First-principles data

formula; symmetry; system; method; remark; result; measured
WNbSi4; -; thin (001)-oriented layer, roughly 12 angstroms thick; revPBE; -; DOS near E_F (about ±0.2 eV) 0.418 states/eV per atom; -
AlBNAs; Cm; Al_{As} (q = 0), biaxially strained by -1.5% in the (10-10) plane (ordered-cell indices), supercell of 36 atoms, chemical potentials of the pure elements; PET-OMat-S (machine-learned potential); -; formation energy 2.60 eV; -
Si7C; Cm; -; r²SCAN; -; volume 17.8 A^3/atom; -
ZrSnS4; P2/m; 2D form, 1L; r²SCAN+rVV10; -; energy of cleavage 0.27 J/m2; -
YSc2InN4; I-4m2; -; DFT-LDA; -; computed energy band gap 0.61 eV; -
TiV3O8; Cmmm; N substituting for O (site 1 of 3), 1 in 16; HSE; -; "net spin magnetic moment per cell 5 μ_B; maximum site-projected spin moment 0.945 μ_B"; -
B2 PdCu; Pm-3m; -; GGA-PBE; -; mean magnitude of the group velocity on the Fermi surface 4.135 10⁵ m/s; -
ordered Sr0.2Ca0.8S(11-20) slab; R-3m; t_film = 6.1 Å; GGA-PBEsol; -; "average nearest-neighbour interatomic distance 2.785 Å; z_max − z_min of the slab's atomic positions 4.110 Å; minimum distance between any two atoms 2.722 Å"; -
GaAl2As3(100) slab; I-4m2; t_film = 8.1 Å; BLYP; -; E_vac − E_VBM 5.01 eV; -
CoNi3Si8; Pmmm; -; GGA-PBE; -; DOS near E_F (about ±0.4 eV) 0.185 states/eV per atom; -
AgAu; P4/mmm; -; PET-OMAD-S (machine-learned potential); -; bulk modulus 135 GPa; -
ordered Cs0.75Rb0.25AsO2; Pm; -; PBE+D3(BJ); doubtful: the k-points may have missed a band edge, or a crossing of bands; electron band mass 1.06 m_0; -
ordered Al0.5Ga0.5I3O9; P3; -; r²SCAN+D3(BJ)-ATM; -; "ω_max(Γ) of the simulation cell 839.1 cm⁻¹; energy of mixing ΔE_mix (reference states: AlI3O9 and GaI3O9, both in space group P63) -0.059 meV/atom"; -
HfSiC2(11-20) slab; P3m1; t_film = 8.3 Å; GGA-PBE; -; γ_surf 1.45 J/m2; -
MnFePtNi(110) slab; P4mm; t_film = 5.7 Å; r²SCAN; doubtful: it includes the strain energy of another functional's geometry; γ_surf 2.03 J/m2; -
BaCl2(10-10) slab; P-62m; t_film = 20.7 Å; r²SCAN; -; E_vac − E_VBM 7.19 eV; -
FeCoSi4(11-20) slab; R-3m; t_film = 3.8 Å; GGA-PBEsol; doubtful; workfunction 4.83 eV; -
ordered Si1.5Ge0.5C; Imm2; B_{C}, 25% B doping; DFT-LDA; -; DOS near E_F (about ±0.4 eV) 0.075 states/eV per atom; -
TiSnS2Se2; C2/m; -; PBE+rVV10L; doubtful: it includes the strain energy of another functional's geometry; formation energy -0.75 eV atom⁻¹; -
TiPdSi2; P21/m; (010) surface, 3.5 Å film; GGA-PBEsol; -; γ_surf 1.56 J/m2; -
Ti2Pd3Si2; R3m; -; PET-OMat-S (machine-learned potential); -; "polycrystalline shear modulus in the Voigt-Reuss-Hill approximation 21.58 GPa; aggregate Young's modulus Y (VRH) 61.03 GPa; C11 204.2 GPa; C12 152.5 GPa; C13 95.81 GPa; C33 104.1 GPa"; -
YIn3As2Br6; Fmmm; -; GGA-PBEsol; -; DOS near E_F (about ±0.4 eV) 0.454 states/eV per atom; -
ordered In0.25Ga0.25Al0.5N; I-4; -; PBE+D3(BJ); -; "computed widest gap in the density of states around E_F 2.189 eV; computed occupied-unoccupied gap 2.189 eV"; -
M-YTaO4; C2/c; (010) surface, 16.6 Å film; PBE0@PBE; -; E_vac − E_VBM 8.74 eV; -
ordered MoSe0.5Te1.5; P3m1; Va_{Te} (q = 0) (site 3 of 3), simulation box of 24 atoms; r²SCAN+rVV10; doubtful; "net spin magnetic moment per cell 0.125 μ_B; maximum site-projected spin moment 0.048 μ_B"; -
ZnTe; F-43m; -; r²SCAN+D3(BJ); doubtful: it includes the strain energy of another functional's geometry; formation energy -0.53 eV atom⁻¹; formation enthalpy -120 kJ/mol (cubic)
L12 TaCo3; Pm-3m; -; GGA-PBE; -; "DOS near E_F (about ±0.2 eV) 0.962 states/eV per atom; mean magnitude of the group velocity on the Fermi surface 2.605 10⁵ m/s"; -
AlBP2; P-4m2; -; GGA-PBEsol; doubtful; "direction-averaged optical dielectric constant 10.24; zero-frequency electronic refractive index (directional average) 3.200"; -
Si2GeC; P-4m2; -; GGA-PBE; -; "calculated density 3.798 g/cm3; average nearest-neighbour interatomic distance 2.082 Å; mean bond length at the Ge site for 4-fold coordination 2.339 Å; mean bond length at the C site for 4-fold coordination 1.997 Å"; -
Sr2H3I; P-3m1; Va_{I} (q = 0), simulation box of 24 atoms; GGA-PBE; -; "net spin magnetic moment per cell 0.972 μ_B; maximum site-projected spin moment 0.019 μ_B"; -
beta-tin-type InSb; I-4m2; (100) surface, 11.6 Å film; DFT-LDA; -; workfunction 4.53 eV; InSb (zincblende, F-43m): work function 4.8 eV (300 K)
RbTl3Ga4Se4Te4; C222; -; DFT-LDA; -; electron band mass 0.16 m_0; -